r²SCAN gives HfWO4 (Pc) (4 GPa) an electronic DOS in a window of about ±0.4 eV centered on the Fermi energy of 0.309 states/eV per atom.

r²SCAN gives Zr2CO (Fd-3m) an electronic DOS in a window of about ±0.4 eV centered on the Fermi energy of 0.267 states/eV per atom.

LDA gives Hf2NbN3 (Cmcm) an electronic DOS in a window of about ±0.4 eV centered on the Fermi energy of 0.370 states/eV per atom.

GGA-PBE predicts that Mn6PtNi5 (P2/m) (-3.6% biaxial strain in the (010) plane, other dimensions held) has an electronic DOS in a window of about ±0.4 eV centered on the Fermi energy of 0.767 states/eV per atom, a spin polarization P close to the Fermi level of -33.67 %, a largest local spin magnetic moment μ_spin of 3.504 Bohr magnetons, a strain energy E_s of 36.42 meV/atom and an average of the two in-plane principal stresses (tension taken as positive) of -13.30 GPa.

r²SCAN gives VNb2TaO8 (Cmmm) an electronic DOS in a window of about ±0.4 eV centered on the Fermi energy of 0.249 states/eV per atom, a spin polarization P close to the Fermi level of 37.80 % and a largest local spin magnetic moment μ_spin of 2.174 Bohr magnetons.

rVV10 gives Ti2Pd3 (Cmcm) (remark: doubtful: the average over energy may be far from the value at the Fermi level itself, and can even change the other way) an electronic DOS in a window of about ±0.4 eV centered on the Fermi energy of 0.927 states/eV per atom.

r²SCAN gives ordered W0.5Mo0.5SiC2 (P3m1) (P3m1-type order, 20% pairs of dissimilar atoms) an electronic DOS in a window of about ±0.4 eV centered on the Fermi energy of 0.367 states/eV per atom.

GGA-PBEsol gives Au3In5Sn3Sb (Amm2) (-0.75% biaxial strain in the (001) plane) an electronic DOS in a window of about ±0.4 eV centered on the Fermi energy of 0.426 states/eV per atom, a strain energy E_s of 0.704 meV/atom and an average of the two in-plane principal stresses (tension taken as positive) of -0.475 GPa.

GGA-PBEsol gives TaNbVN3 (P3m1) an electronic DOS in a window of about ±0.4 eV centered on the Fermi energy of 0.148 states/eV per atom.

r2SCAN+SOC gives Ge5C7 (P3m1) (biaxial ε_∥ = -1%, (0001) plane) an electronic DOS in a window of about ±0.4 eV centered on the Fermi energy of 0.138 states/eV per atom.

GGA-PBEsol gives VNbO4 (P-421m) (biaxial ε_∥ = -2.4%, (110) plane) an electronic DOS in a window of about ±0.4 eV centered on the Fermi energy of 0.372 states/eV per atom, a spin polarization P close to the Fermi level of 58.15 %, a largest local spin magnetic moment μ_spin of 1.555 Bohr magnetons, a strain energy E_s of 24.64 meV/atom and an average of the two in-plane principal stresses (tension taken as positive) of -15.60 GPa.

GGA-PBE predicts that LaPdFeGe2 (F222) (biaxial ε_∥ = -2.4%, (001) plane) has an electronic DOS in a window of about ±0.4 eV centered on the Fermi energy of 0.778 states/eV per atom and a largest local spin magnetic moment μ_spin of 2.108 Bohr magnetons.

GGA-PBE predicts that Ti3VO8 (P-4m2) (remark: doubtful: the average over energy may be far from the value at the Fermi level itself, and can even change the other way) has an electronic DOS in a window of about ±0.4 eV centered on the Fermi energy of 0.243 states/eV per atom and a spin polarization P close to the Fermi level of 87.74 %.

GGA-PBEsol predicts that ordered Hf0.5Zr0.5AsP (Pm) has an electronic DOS in a window of about ±0.4 eV centered on the Fermi energy of 0.175 states/eV per atom.

WC gives Pt (remark: doubtful) an electronic DOS in a window of about ±0.4 eV centered on the Fermi energy of 1.560 states/eV per atom.

r2SCAN+rVV10 gives Co2Ge (Pnma) ([100] axis strained uniaxially by -2.25%) an electronic DOS in a window of about ±0.4 eV centered on the Fermi energy of 0.743 states/eV per atom, a spin polarization P close to the Fermi level of -43.20 % and a largest local spin magnetic moment μ_spin of 1.207 Bohr magnetons.